Ta in the Σ11 (113) symmetric grain boundary with a [1$\bar{1}$0] tilt axis in bcc Mo, 1.01 solute atoms per nm² by RPBE (remark: the same calculation in r2SCAN missed its lab check) -> energy change on moving the solute from its most stable bulk Mo site to the most stable segregation site (negative if bound) -0.40 eV